Task: estimate the ωB97M-V/SMD//B3LYP-D4 result for the second transition state in the aqueous cleavage of the Hf-N bond of Hf(NH2)3-NHHf(NH2)3 (a cluster model of a nitrogen-rich nitride of Hf) by HF2⁻ (3 further explicit waters, etchant at 1 mol/L, a path on which the metal first binds the new group; at this point: Hf-F forms).
Answer: Hf-N Wiberg bond order (bond to the leaving group) 0.46, charge of the central Hf in Knizia's intrinsic atomic orbital scheme 1.55 e, q_IAO(leaving N) -0.96 e and Hf-F WBO (bond being formed) 0.11

Task: estimate the r2SCAN meta-GGA result for interstitial H next to interstitial O in α-quartz SiO2 (P3221) (charge 0, C1 symmetry, local vibrational mode: the highest of 2, mainly a stretch of O-H).
Answer: proportion of the vibrational mode's kinetic energy localised on the hydrogen of the defect 0.94, proportion of the vibrational mode's kinetic energy localised on the oxygen of the defect 0.06 and tilt of the defect H atom's oscillation direction away from the c-axis 78 degrees

Q: What does r²SCAN+rVV10 give for Hf(OEt)4 adsorbed on Si(100)-(2×1), with one OH and one H on each dimer, and every OH on the same side of the row (not dissociated, surface concentration 0.42E14 cm-2) (remark: partly dissociated, with a bond stretched by over 18%; a bond of the surface opens)?
A: The adsorption-induced deformation energy of the surface is 2.12 eV, the energy cost of distorting the adsorbate from its free geometry to its adsorbed geometry is 2.20 eV, the interaction energy between the deformed adsorbate and the deformed surface is -5.89 eV and the nonlocal dispersion contribution to the adsorption energy is -0.76 eV.

Q: What does PBEsol + defect scattering theory give for off-center F on Ni's site in Ni2Si (Pnma) (the 4c Ni site whose nearest neighbor is Si at 2.29 Å) (remark: not checked against measurements)?
A: The Δρ_0,avg/c in the dilute limit is 24.3 μΩ cm per at.%.

Q: What does PBEsol + Boltzmann transport with a constant mean free path give for full-Heusler LiRhGa₂ (r2SCAN lattice parameters and atomic positions) (remark: not checked against measurements)?
A: The [ρ(B) − ρ(0)]/ρ(0) (orbital, B ⊥ J, mean of three axes, Bλ = 100 T nm) is 0.50 %, the [ρ(B) − ρ(0)]/ρ(0) (orbital, B ⊥ J, mean of three axes, Bλ = 1000 T nm) is 17 %, the longitudinal orbital MR (three-axis average, field × mean free path = 100 T nm) is 0.27 % and the longitudinal orbital MR (three-axis average, field × mean free path = 1000 T nm) is 10 %.

Q: What does HSE06 on r²SCAN geometries give for an O atom (bonded to 1 In, 1 Ga and 1 Zn; 3.48 Å from the defect) at an O vacancy holding one H (charge +1; as H on metal; the missing O was bonded to 2 Ga and 2 Zn; nearest metals Ga at 1.8 Å, Ga at 1.9 Å, Zn at 2.6 Å, Zn at 3.3 Å and Zn at 3.6 Å) in amorphous InGaZnO4 of low density (5.24 g/cm³) (remark: such values missed their lab check; a learned potential made the glass)?
A: The ¹⁷O C_Q is 5.18 MHz.

Q: What does HISS + transition-state theory with a kT/h prefactor give for a Si dangling bond (backed by three Si, a model of the Pb1 centre) near the interface of Si4O5N2 on Si(001) (1.0 Å into the Si from interface 2, total charge 0, reaction: Si-H → bare Si + H in a nearby bond) (remark: one path at one site in one model; the same calculation in HSE06 missed its lab check)?
A: The lg(k_f/s⁻¹), ZPE-corrected, at 125 °C is -21.6 and the lg(k_f/s⁻¹), ZPE-corrected, at 400 °C is -7.3.

Q: What does rev-vdW-DF2 give for one Al solute atom at a substitutional site 1.7 Å under the FM Ni(100) surface (remark: this method missed its lab check on pure metals)?
A: The Al_Ni defect formation energy (μ_Al from solid Al, μ_Ni from ferromagnetic bulk Ni) is -1.57 eV and the energy change on moving the impurity to this site from an equivalent site 5.2 Å below the surface is 0.03 eV.

Task: estimate the transition-state theory on ωB97M-V//PBE0-D3(BJ) result for the gas-phase reaction Bi(NEtMe)3 + H2O → Bi(NEtMe)2(OH) + HNEtMe (remark: not checked against measurements; the barrier from the reactants' complex may be much higher).
Answer: log10 of the effective first-order rate constant in s⁻¹ for 100 Pa of coreactant at 200 °C 1.7, log10 of the effective first-order rate constant in s⁻¹ for 100 Pa of coreactant at 300 °C 1.8 and log10 of the effective first-order rate constant in s⁻¹ for 100 Pa of coreactant at 400 °C 1.9

Q: What does r²SCAN-D4//ωB97X-D3(BJ) give for the gas-phase EI fragmentation SbI₃ + e⁻ → [SbI₂]⁺ + I + 2e⁻ (remark: not checked against measurements)?
A: The 0 K thermochemical limit for the reaction is 9.81 eV.

Task: estimate the rev-vdW-DF2 result for the reaction MoF5* + AlH2* → MoF4* + AlH2F* on Mo(110) (remark: this method puts whole depositions too far uphill).
Answer: reaction energy with each species adsorbed separately -1.44 eV

Q: What does LAK on r²SCAN geometries give for β-Ga2O3 (C2/m) with Cl on 5.56% of the O sites (3.2×10²¹ cm⁻³) (periodic array of neutral dopants, site beside 3 Ga (1 of them tetrahedral), at the undoped r2SCAN lattice, no spin-orbit coupling) (remark: not checked against measurements)?
A: The VBM energy of the doped crystal relative to the pristine VBM, after alignment at the host cores is -0.004 eV, the fraction of spectral weight preserved at the valence band edge is 88 %, the Cl character at the top of the valence band is 5.9 %, the E_C(doped) − E_C(undoped) with the host cores aligned is 0.005 eV, the fraction of spectral weight preserved at the conduction band edge is 94 % and the Cl contribution to the conduction band minimum is 2.0 %.

Task: estimate the ωB97M-V//ωB97X-D3(BJ) result for gaseous ZnH(SMe) (name: hydrido(methanethiolato)zinc) (remark: not checked against measurements).
Answer: IP_vert 8.91 eV, adiabatic ionization potential 8.75 eV, EA_ad 0.11 eV and anion vertical detachment energy 0.96 eV

Task: estimate the transition-state theory on ωB97M-V//r²SCAN+rVV10 result for the reaction [C6H4N3]* + Hf(NMe2)4 → NMe2* + [C6H4N3]Hf(NMe2)3 (Hf(NMe2)4 = tetrakis(dimethylamido)hafnium) at a full inhibitor layer of benzotriazole (bound by benzotriazole + NH2* → C6H4N3* + NH3; 3.4 per nm²), less one molecule per cell, on amorphous Si₃N₄ with 4.3×10¹⁴ cm⁻² NH₂ and 4.3×10¹⁴ cm⁻² NH (lateral cell area 1.16 nm², under 10 Pa of gas) (remark: not checked against measurements; from a constrained structure, not a true saddle; its edge-sharing tetrahedra may be unusually reactive; one patch of a glass that a learned potential made; the slab has a lower form; the top may be a constrained point on the way into the layer; with estimated vibrations).
Answer: log10 of the net rate per site in s⁻¹ at 150 °C, ignoring competing reactions -13.6, log10 of the net rate per site in s⁻¹ at 250 °C, ignoring competing reactions -12.3 and log10 of the net rate per site in s⁻¹ at 350 °C, ignoring competing reactions -11.4

Task: estimate the r²SCAN+rVV10 result for a 3-layer stack of InSe in AbbA BaaB AbbA stacking (sites lettered from the bottom, anions in capitals) (remark: not checked against measurements).
Answer: avg. ESP at layer 2 atoms minus avg. ESP at layer 1 atoms (bottom-up numbering) 12.8 mV, charge transfer (CT) in electrons from lower layer 1 to upper layer 2 -0.10 ×10¹² cm⁻², avg. ESP at layer 3 atoms minus avg. ESP at layer 2 atoms (bottom-up numbering) -12.8 mV and charge transfer (CT) in electrons from lower layer 2 to upper layer 3 0.10 ×10¹² cm⁻²

Q: What does r²SCAN+rVV10 give for a t-HfO₂ (100) slab in vacuum (P42/nmc, 8 cation layers) (hkl in the 3.6 × 3.6 × 5.2 Å cell setting, 3 NH₃/37 Å² adsorbed on each face) (remark: not checked against measurements; some molecules are loosely bound and turn easily; sensitive to the arrangement of H)?
A: The average net Bader charge of O with 3 cation neighbors at the face with the higher E_vac is -1.32 e, the mean d(cation–OH) for OH bonded to 2 cations on the face with higher E_vac is 2.33 Å and the ⟨q_Bader⟩ for OH coordinated by 2 cations on the higher-E_vac surface is -0.72 e.

Q: What does RPBE//rev-vdW-DF2 give for the reaction CoI* → Co* + I* on the Co/Si-terminated CoSi(100) surface (remark: this method puts whole depositions too far uphill)?
A: The reaction energy with each species adsorbed separately is 0.72 eV.

Task: estimate the r²SCAN ΔSCF on r²SCAN+rVV10 geometries result for a Cl atom (bonded to Al) of intact adsorbed AlCl3 on bare Ru(0001) (coverage 0.99 per nm²) (remark: not checked against measurements; at best metastable, as a reacted form is lower).
Answer: Cl 2p3/2 BE shift (after adding the work function of the surface without adsorbates, reference: Cl attached to Al in AlCl₃ vapor) -3.17 eV, initial-state contribution to the Cl 2p3/2 core-level shift relative to Cl bonded to Al in gas-phase AlCl₃, with the work function of the adsorbate-free surface added -1.08 eV and final-state contribution to the Cl 2p3/2 core-level shift relative to Cl bonded to Al in gas-phase AlCl₃, with the work function of the adsorbate-free surface added -2.09 eV

Task: estimate the r²SCAN+rVV10 result for clean C54-TiSi₂(001) with adsorbed HfCl₄ (not dissociated, surface concentration 0.64E14 cm-2) (remark: not checked against measurements; partly dissociated, with a bond stretched by over 18%; the thin slab distorts; the surface is metastable, as it has a lower form).
Answer: adsorption energy (negative if bound) -3.50 eV

Task: estimate the G0W0@r²SCAN + r²SCAN relaxation energies result for the Y_Be defect in α-BeO (remark: an unsure finite-size correction; less sure for a partly filled d or f shell; the host's gap may be too narrow; the carriers probably lie mostly on the host's atoms; not converged with the cell's size; not checked against measurements).
Answer: (2-/3-) triple acceptor level above the valence band 9.91 eV

Task: estimate the RPBE + harmonic transition-state theory on rescaled rev-vdW-DF2 geometries and vibrations result for outdiffusion of hydrogen at the RuAl(100) surface with Al termination (1.4 at./nm² of H, subsurface-to-surface migration between the most stable sites, starting depth up to 2.15 Å, not corrected for tunneling) (remark: not checked against measurements; has an imaginary mode, so a lower structure may lie near).
Answer: common logarithm of the first-order rate constant (s⁻¹) at 200 °C 4.9, common logarithm of the first-order rate constant (s⁻¹) at 300 °C 6.0 and common logarithm of the first-order rate constant (s⁻¹) at 400 °C 6.7

Task: estimate the LAK on r²SCAN geometries result for a Ga atom (bonded to 4 O at 1.82 to 1.93 Å) in amorphous In-Ga oxide (In:Ga = 3:1) (defect-free, quenched sample 3) (remark: such values missed their lab check; a learned potential made the glass; the sign means little, as η is near 1).
Answer: gallium-71 quadrupolar coupling C_Q 17.1 MHz

Q: What does HSE06 hybrid DFT give for the Ge_Al defect in α-Al₂O₃ (R3̄c) (0 charge state, S = 1/2, symmetry close to C3) (remark: this charge is never the stable one)?
A: The total spin-up minus spin-down population of the Al atoms is 0.02 electrons, the total spin-up minus spin-down population of the Ge atoms is 0.39 electrons and the total spin-up minus spin-down population of the O atoms is 0.59 electrons.

Q: What does r2SCAN meta-GGA give for the Hᵢ defect in vanadium silicide (VSi₂) (P6₂22) (alternative low-energy interstitial position, H with 2 V and 2 Si neighbours, 1.62 Å from the nearest Si site of the perfect lattice)?
A: The shortest H-V interatomic distance is 1.73 Å and the shortest H-Si interatomic distance is 1.75 Å.

Q: What does rev-vdW-DF2//r²SCAN+rVV10 give for an inhibitor layer of phenol (bound by phenol → C6H5O* + ½ H2) on clean Cu(111) surface (1.48 nm² of surface per supercell) (remark: r2SCAN+rVV10 missed its lab check on layers' densities and losses; the full layer is bonded otherwise than a lone molecule)?
A: The differential reaction energy per molecule between coverages of 4 and 4.7 nm⁻² is -0.67 eV and the differential reaction energy per molecule between coverages of 4.7 and 5.4 nm⁻² is 0.40 eV.

Q: What does HSE06 hybrid DFT give for wurtzite Al₀.₆₇Sc₀.₃₃N with 8.33% Ti on the cation sublattice and 8.33% C on the anion sublattice (0 GPa, Al₂₈Sc₁₆Ti₄C₄N₄₄ quasirandom supercell, single configuration)?
A: The low-frequency dielectric constant for E ⊥ c, clamped cell is 10.26 and the κ_33 (static, fixed strain) is 15.42.

Task: estimate the ωB97M-V//ωB97X-D3(BJ) result for gaseous CuCl(C2H4) (name: chloro(ethylene)copper).
Answer: cation energy change on optimisation from the neutral molecule's geometry -0.06 eV and energy of the relaxed anion relative to the anion at the neutral geometry -0.26 eV

Task: estimate the PBE0-D3(BJ)//ωB97X-D3(BJ) result for the gas-phase dissociation H2 → H + H (parent molecule: hydrogen) (remark: not checked against measurements).
Answer: BDE at 0 K 4.24 eV

Q: What does r²SCAN + defect scattering theory give for interstitial B in TaSi2 (P6222) (remark: not checked against measurements)?
A: The Δρ_0,avg/c in the dilute limit is 30.2 μΩ cm per at.%, the Δρ_0,a/c in the dilute limit is 36.0 μΩ cm per at.% and the residual resistivity increase per at.% of defects along [001], dilute limit is 18.7 μΩ cm per at.%.

Task: estimate the PBE0-D3(BJ)//ωB97X-D3(BJ) result for the gas-phase ion-pair formation e⁻ + ZnH(NEt2) → ZnH⁻ + NEt2⁺ (rearranged) + e⁻ (remark: not checked against measurements).
Answer: 0 K thermochemical limit for the reaction 7.29 eV

Task: estimate the LC-ωPBE-D3(BJ)/SMD//B3LYP-D4 result for the aqueous oxidation of the Si-Sn bond of SiH2(OH)-SnH3 (a cluster model of SiGeSn) by peracetic acid (3 further explicit waters, etchant at 1 mol/L, multistep oxidation) (remark: this method missed its lab check).
Answer: overall free-energy barrier ΔG‡ (25 °C, largest climb from the reactants or any earlier minimum) 77.6 kJ/mol and log10 of the Eyring rate constant per bond (s⁻¹) at 25 °C and 1 M etchant -0.8

Q: What does rev-vdW-DF2 give for substitutional Ru at a top-layer Sc site of the Sc-terminated ScSi(010) surface (axes c < a < b) (remark: this method missed its lab check on pure metals; reference state: run without spin, though it may be magnetic)?
A: The energy change on moving the impurity to this site from an equivalent site 4.8 Å below the surface is -0.41 eV.